Calculated properties

Li2SiO3 (space group Cmc21)
functional: r2SCAN+D3
heat of formation: -2.78 eV/atom
experiment: formation enthalpy -1648.1 kJ/mol (298 K)